At the HSE06 (partly with r2SCAN force constants) + T-matrix and Boltzmann transport level, a Sb-for-In substitution in rhombohedral IGZO (#160) (orientationally averaged, ordered configuration, 1×10²⁰ cm⁻³ defects in the +2 charge state, without scattering by free carriers) (remark: the same calculation in r2SCAN missed its lab check on dopants that give free carriers; the defect's scattering is probably a little low; the real, disordered material conducts heat much less well; probably a little high, from the phonon mesh) shows a reduction in lattice thermal conductivity at 300 K of 9.5 % and a Δ(1/κ) at 300 K of 4.1 m K/kW. At the r2SCAN on HSE06 geometries level, a P-for-N substitution in β-trisilicon tetranitride (charge -1, spin 1/2, on the N site with 3 Si at a mean 1.74 Å, about C1 symmetry, nucleus: Si with 4 N at 1.72 to 1.80 Å and 1 Si at 2.45 Å, 2.45 Å from the atom with the most spin) (remark: this charge is never the stable one; the isotropic part lacks core polarization) shows an isotropic ²⁹Si hyperfine parameter A_iso of -42.7 MHz and a ²⁹Si anisotropic HFCC A_aniso (A∥ = A_iso + 2A_aniso) of -17.5 MHz. According to HSE06 ΔSCF, an O atom (bonded to 1 Si at 1.67 Å, 1 Hf at 2.01 Å and 1 Zr at 2.36 Å; at the SiO2/Hf0.5Zr0.5O2 interface nearest the channel's upper face) in a stack of (001) silicon with Hf0.5Zr0.5O2 over an interlayer of SiO2 (remark: atoms' shifts narrowly missed their lab check; one small model of the interface) has a ΔBE(O 1s) vs. the interior mean of the a-SiO2 on the channel's top surface of -0.30 eV. According to B3LYP-D4/C-PCM with no outer waters, [Al(C10H12N2O8)(OH)]²⁻(aq) (octahedral, singlet, ligand bound by 2 amine N and 3 carboxyl O; ligand, in any protonation state: ethylenediaminetetraacetate) has a shortest Al–O bond distance to the ligand's carboxyl O of 1.881 Å, a d_max(Al–O_carboxyl) of 1.912 Å, a shortest bond length from Al to the ligand's amine N of 2.138 Å, a longest bond length from Al to the ligand's amine N of 2.184 Å and an Al–OOH distance of 1.785 Å. At the ωB97X-D3(BJ) level, gaseous WH2⁺ (sextet, rearranged, cation of: tungsten dihydride) shows a harmonic frequency ω_1 (of 3 modes, lowest first) of 1001 cm^-1, a harmonic frequency ω_2 (of 3 modes, lowest first) of 1420 cm^-1 and a harmonic frequency ω_3 (of 3 modes, lowest first) of 3617 cm^-1. At the LAK on r2SCAN geometries level, an O atom (bonded to 1 In and 3 Zn; 2.80 Å from the defect) at interstitial H (charge +1; as a hydroxyl; nearest metals Zn at 2.5 Å, Zn at 2.5 Å, Zn at 2.6 Å, Zn at 2.6 Å and Zn at 2.6 Å) in amorphous oxide of In and Zn in the atomic ratio 1:3 (remark: such values missed their lab check; a learned potential made the glass; includes a lasting rearrangement of the glass; the sign means little, as η is near 1) shows a NQCC C_Q for ¹⁷O of 1.80 MHz. At the optB88-vdW//PBE0-D3(BJ) level, the gas-phase reaction SiI(CH3)3 → SiI(CH3)2 + CH3 (remark: not checked against measurements) shows a ΔrH(298 K) of 356.9 kJ mol⁻¹. According to harmonic transition-state theory on r2SCAN+rVV10//rev-vdW-DF2, CH3C(O)CC(CH3)O* dissociation to CH3CCC(CH3)O* + O* at the (110) surface of molybdenum (remark: the same calculation in rev-vdW-DF2 missed its lab check on barriers) has a log10(kf/s⁻¹) at 200 °C of 10.7, a log10(kf/s⁻¹) at 300 °C of 11.1, a log10(kf/s⁻¹) at 400 °C of 11.3 and a log10 of the site-normalized backward rate constant in s⁻¹ at unit coverages, 300 °C of -5.8. According to rev-vdW-DF2, AlH(CH3)2 adsorbed on Al-terminated θ-CuAl2(001) precovered with 15.7 Al per nm² (1.46 nm² cell) has a Bader charge on the adsorbate (net) of -0.23 e, an adsorbate-induced work function change of 0.01 eV and a highest harmonic vibrational frequency of the adsorbate of 2994 cm^-1. According to LDA, polar orthorhombic ZrO2 (space group Pca2_1) with 6.25% of the cations replaced by Al and 3.12% of the anions replaced by F (fully relaxed, single Zr30Al2O62F2 SQS) (remark: not checked against measurements) has a BH of 210 GPa and a Hill shear modulus, GH of 93 GPa. According to RPBE, hcp elemental magnesium (#194) (remark: not checked against measurements) has a λ of 0.255, a λtr (∥ a) of 0.213, a λtr along the c axis of 0.209 and an Allen-Dynes logarithmic average phonon frequency of 19.8 meV. When it is measured, the electron–phonon coupling constant is 0.35 (empirical, from tunnelling, Tc and specific heat). According to r2SCAN, a Ga atom (with a share of the trapped electrons; neighbours O at 1.84, 1.89 and 2.03 Å; nearest metal Ga at 2.57 Å; 1.54 Å from the defect) at an O vacancy (charge 0; the missing O was bonded to 3 Ga; nearest metals Ga at 1.4 Å, Ga at 1.5 Å, Ga at 2.3 Å, Ga at 2.7 Å and Ga at 3.4 Å) in amorphous oxide of In and Ga in the atomic ratio 1:5 (remark: not checked against measurements; a learned potential made the glass; includes a lasting rearrangement of the glass; with the core hole its sign may differ) has a Ga 1s binding energy shift in the initial-state approximation, relative to the Ga mean in the pristine film of 0.33 eV and a change in the atom's initial-state Ga 1s binding energy on introducing the defect of 0.23 eV.